Computed values

| formula | method | remark | energy barrier for the surface reaction from the adsorbed initial state [eV] |
|---|---|---|---|
| loss of one H from BH2OC(CF3)(CHC(CF3)(O))* to form BHOC(CF3)(CHC(CF3)(O))* and H* on rhodium (100) | RPBE//rev-vdW-DF2 | a lower, chelated state may have been missed | 0.01 |